Computed values

- Co (space group Fm-3m), Ar trapped at a vacancy, ferromagnetic, vacancies in equilibrium, under 1 bar of Ar, if no compound forms: RPBE (remark: not checked against measurements) log10 of the equilibrium concentration of dissolved Ar in atoms per host atom at 100 °C -111.2, log10 of the equilibrium concentration of dissolved Ar in atoms per host atom at 400 °C -64.3, log10 of the equilibrium concentration of dissolved Ar in atoms per host atom at 800 °C -42.5
- TiSi2 (space group Fddd), interstitial Ar, Ar takes a site of Si and pushes that atom out, under 1 bar of Ar, if no compound forms: PBEsol on rescaled r2SCAN geometries (remark: not checked against measurements; the small cell strains the interstitial, raising its energy) log10 of the equilibrium concentration of dissolved Ar in atoms per host atom at 100 °C -122.7, log10 of the equilibrium concentration of dissolved Ar in atoms per host atom at 400 °C -71.1, log10 of the equilibrium concentration of dissolved Ar in atoms per host atom at 800 °C -47.1
- titanium carbide (TiC) (space group Fm-3m), Ar interstitial defect, Ar displaces one C atom and takes its lattice site, in equilibrium with Ar at 1 bar, neglecting compound formation: PBEsol on rescaled r2SCAN geometries (remark: not checked against measurements; the lowest interstitial has a host atom off its site, which may take a high barrier to reach) log10 of the equilibrium concentration of dissolved Ar in atoms per host atom at 100 °C -126.0, log10 of the equilibrium concentration of dissolved Ar in atoms per host atom at 400 °C -72.5, log10 of the equilibrium concentration of dissolved Ar in atoms per host atom at 800 °C -47.6